Task: estimate the r2SCAN meta-GGA result for an N vacancy near the Si3N4/polar-GaN interfaces (amorphous Si3N4 on GaN(000-1) (N face), interface no. 2, 5.3 Å from the interface into the Si3N4, site with 3 Si nearest neighbours) (remark: one site in one model; includes a wider rearrangement of the stack; the defect moves or rebonds away from this site; not converged with the cell's size; the same calculation in HSE06 missed its lab check).
Answer: Et − Ev (+3/+1), GaN 1.02 eV

Task: estimate the HISS result for an interstitial H atom near the interface of Al0.25Ga0.75N strained in-plane to GaN(0001) (5.0 Å into the Al0.25Ga0.75N from interface 1, the Ga face, (0001), of GaN against Al0.25Ga0.75N, bonded to 1 Ga + 1 N at charge +1, bonded to 1 Al + 2 Ga at charge -1) (remark: one site in one model; one charge is only metastable; the same calculation in HSE06 missed its lab check).
Answer: Et − Ev (+1/0), GaN 4.26 eV

Q: What does TASK give for nitrogen vacancy near the SiO2/GaN(1-100) interface (0.6 Å into GaN from interface no. 2, site having 3 Ga and 1 Si atoms as bonding partners) (remark: one site in one model; a metastable level in HSE06; the defect moves or rebonds away from this site; the same calculation in HSE06 missed its lab check)?
A: The Et − Ev (+1/0), GaN is 2.52 eV and the Et − Ev (0/-1), GaN is 2.52 eV.

Task: estimate the r2SCAN meta-GGA result for a Ga vacancy near the interface of Al2O3 on GaN(0001) (4.2 Å into the GaN from interface 2 (N-face (000-1) GaN against Al2O3), site bonded to 4 N) (remark: one site in one model; the defect moves or rebonds away from this site; includes a wider rearrangement of the stack; not converged with the cell's size; the same calculation in HSE06 missed its lab check).
Answer: Et − Ev (+3/0), GaN 0.31 eV

Task: estimate the HISS result for V_N near the interface of coherently strained Al0.5Ga0.5N on GaN(0001) (1.0 Å into the Al0.5Ga0.5N from interface 1, the Ga-face (0001) of GaN against Al0.5Ga0.5N, site bonded to 1 Al + 3 Ga) (remark: one site in one model; the same calculation in HSE06 missed its lab check).
Answer: Et − Ev (+3/+1), GaN 0.91 eV, Et − Ev (+1/0), GaN 3.68 eV and Et − Ev (0/-1), GaN 3.84 eV

Task: estimate the HSE06 hybrid DFT result for an N dangling bond (backed by three Ga) near the interface of Al2SiO5 on GaN(0001) (1.2 Å into the GaN from interface 2, the N face, (000-1), of GaN against Al2SiO5) (remark: one site in one model; this method failed its lab check on Si and SiC).
Answer: Et − Ev (0/-1), GaN 1.37 eV, EC − Et (0/-1, GaN) 1.84 eV, (0/-1) charge transition level above the a-Al2SiO5 VBM 2.32 eV and separation between the amorphous Al2SiO5 conduction-band edge and the 0/-1 trap level, EC − Et 3.39 eV